DFT results

We ran transition-state theory on r2SCAN+rVV10 on the reaction O-[C5H13O2Si]* + Hf(NMe2)4 → O-Hf(NMe2)3* + [C5H13O2Si]NMe2* (Hf(NMe2)4 = tetrakis(dimethylamido)hafnium) at a full inhibitor layer of trimethoxy(propyl)silane (bound by Si(nPr)(OMe)3 + H* → SiC5H13O2* + CH4O; 2.3 per nm²), less one molecule per cell, on hydroxylated monoclinic ZrO2(-111) with 4.5 bridging OH nm⁻² (1.33 nm² surface unit cell, gas-phase pressure of 10 Pa) (remark: not checked against measurements; from a constrained structure, not a true saddle; the true top may be higher; with estimated vibrations) and found that its log10 of the prefactor of the reaction from the adsorbed state in s⁻¹ (250 °C) is 13.1 and its log10 of the rate constant of the reaction from the adsorbed state in s⁻¹ (250 °C) is -13.7. We ran DD-PBE0 on HSE06 geometries on Au replacing Zn in wurtzite ZnO (No. 186) (charge +2, spin 1/2, about Cs symmetry, nucleus: O with 3 Zn at 2.01 to 2.03 Å and 1 Au at 2.31 Å, with the most spin) and found that its isotropic ¹⁷O hyperfine coupling a is -59.6 MHz, its axial ¹⁷O hyperfine coupling b (A∥ = a + 2b) is -88.4 MHz, its quadrupole coupling eQVzz/h of ¹⁷O is -10.1 MHz and its net spin on the atom (in its Voronoi cell) is 0.554 electrons. We ran DD-RSH-CAM on Si replacing Al in rhombohedral LaAlO3 and found that its distance from the Si atom to its nearest neighbour, O (charge +1) is 1.80 Å and its displacement of the Si atom from the lattice site (charge +1) is 0.00 Å. We ran ωB97M-V//ωB97X-D3(BJ) on the gas-phase dissociation Ta(tBu)F4 → TaF4 + tBu (remark: not checked against measurements) and found that its bond dissociation energy at 0 K is 2.63 eV. We ran hybrid DFT (HSE06) on Ge on Al's site next to a vacancy of O in alpha-Al2O3 (R-3c) (charge -2, spin 1/2, about C1 symmetry, nucleus: O with 4 Al at 1.86 to 1.96 Å, 3.0 Å from the atom with the most spin) and found that its principal ¹⁷O hyperfine value (smallest in size) is -21.2 MHz, its principal ¹⁷O hyperfine value (middle in size) is -21.3 MHz, its principal ¹⁷O hyperfine value (largest in size) is -28.2 MHz and its core-polarization part of the isotropic ¹⁷O hyperfine coupling is 1.35 MHz. We ran rev-vdW-DF2 on an ordered monolayer of the phosphonic acid C6H7O3P (R-PO(OH)2 → RPO3* + H2, R = phenyl) on clean Co(0001) (molecules packed at 3.17 per nm², 1 to a cell) (remark: not checked against measurements; uncertain by about 0.2 μB) and found that its change in the ferromagnetic slab's spin moment on coating is 0.3 μB per molecule. When an O atom (bonded to 1 Ga and 2 Zn at 1.84 to 1.90 Å) in low-density amorphous structure of InGaZnO4 at 5.24 grams per cubic centimetre (pristine structure from quench run 5) is calculated with LAK on r2SCAN geometries (remark: such values missed their lab check; a learned potential made the glass), the quadrupole coupling C_Q of ¹⁷O is 4.39 MHz. When FE Hf0.5Zr0.5O2(001) (Pca2_1) between Si-terminated WSi2(001) plates with no voltage across them (8 cation planes thick, ordered alloy, tetragonal WSi2 strained to fit the film, abrupt single-domain model, polarization counted from cubic fluorite) is calculated with RPBE on r2SCAN+rVV10 geometries (remark: not checked against measurements), the out-of-plane electric field in the film (negative if it opposes the polarization) is 3.3 MV/cm. When orthorhombic NbIr (No. 51) is calculated with TASK (remark: not checked against measurements; the lattice has imaginary phonons at 295 K in one or more functionals), the Fermi surface area summed over both spins is 36.9 Å⁻², the mean Fermi velocity is 5.69 ×10⁵ m/s and the density of states at the Fermi level is 0.717 states/(eV atom). We ran r2SCAN-D4//ωB97X-D3(BJ) on the gas-phase dissociative electron attachment e⁻ + n-C5H12 → nPr⁻ + C2H5 (parent molecule: pentane) (remark: not checked against measurements) and found that its thermochemical threshold energy at 0 K is 3.51 eV. We ran HSE06 (partly with r2SCAN force constants) + T-matrix and Boltzmann transport on Bi replacing Ge in zinc-blende GeSi (No. 216) (ordered host, 1×10²⁰ defects per cm³ in charge state +1, excluding free-carrier scattering) (remark: the same calculation in r2SCAN missed its lab check on dopants that give free carriers; the real, disordered material conducts heat much less well) and found that its mean phonon-defect scattering rate from the mass change alone (0.5 THz) is 0.036 ns⁻¹, its mean phonon-defect scattering rate from the mass change alone (1 THz) is 0.77 ns⁻¹, its mean phonon-defect scattering rate from the mass change alone (1.5 THz) is 7.8 ns⁻¹, its mean phonon-defect scattering rate from the mass change alone (2 THz) is 110 ns⁻¹, its mean phonon-defect scattering rate from the mass change alone (3 THz) is 56 ns⁻¹ and its mean phonon-defect scattering rate from the mass change alone (4 THz) is 39 ns⁻¹. When the reaction [SiF3(OH)(H2O)] + HF ⇌ [SiF4(H2O)2] in aqueous solution is calculated with r2SCAN-D4/SMD//B3LYP-D4 with no outer waters (remark: not checked against measurements, and ωB97M-V/SMD's mean absolute error on binding constants is 8.1 log units), the log10 of the equilibrium constant at 25 °C is 5.6. We ran PBEsol ΔSCF on HSE06 geometries on an O atom (bonded to 3 Hf at 2.04 to 2.14 Å; 6.0 Å into the monoclinic HfO2 from the interface) in a stack of monoclinic HfO2(001) slab supported on non-crystalline SiO2 (remark: atoms' shifts narrowly missed their lab check; one small model of the interface) and found that its core-level O 1s binding-energy shift (relative to the mean line inside the monoclinic HfO2) is -0.20 eV, its initial-state part of the O 1s shift (relative to the mean line inside the monoclinic HfO2) is -0.20 eV and its final-state (screening) part of the O 1s shift (relative to the mean line inside the monoclinic HfO2) is 0.00 eV. When the reaction SiCH3* + H* → CH4* + Si* on Si-terminated TaSi2(10-12) is calculated with rev-vdW-DF2 (remark: not checked against measurements), the reaction energy (each species adsorbed separately) is 0.45 eV. When a Ga atom (neighbours O at 1.84, 1.92, 1.98 and 2.12 Å; nearest metal Zn at 2.67 Å; 1.59 Å from the defect) at an O vacancy (charge +1; the missing O was bonded to 1 Ga and 2 Zn; nearest metals Ga at 1.6 Å, Zn at 1.6 Å, Zn at 2.5 Å, Ga at 3.3 Å and Ga at 3.3 Å) in amorphous gallium-zinc oxide (1:1 Ga:Zn) is calculated with HSE06 on r2SCAN geometries (remark: not checked against measurements; a learned potential made the glass; this method's Ga and In couplings were 30 to 70% too small in two measured radicals; the isotropic part lacks core polarization; this form is never the stable one in HSE06), the isotropic ⁶⁹Ga hyperfine coupling is 1345 MHz, the principal ⁶⁹Ga hyperfine value (smallest in size) is 1296 MHz, the principal ⁶⁹Ga hyperfine value (middle in size) is 1297 MHz and the principal ⁶⁹Ga hyperfine value (largest in size) is 1442 MHz. When the first transition state in the aqueous cleavage of the W-O bond of WO2(OH)-OWO2OH (a cluster model of WO3) by two HF (3 further explicit waters, etchant at 1 mol/L, its parts already together, a path on which the metal first binds the new group; at this point: W-F forms) is calculated with ωB97M-V/SMD//B3LYP-D4, the W-O Wiberg bond order (bond to the leaving group) is 0.97, the intrinsic atomic orbital charge on the central W is 2.14 e, the intrinsic atomic orbital charge on the leaving O is -0.81 e and the W-F Wiberg bond order (forming bond) is 0.05.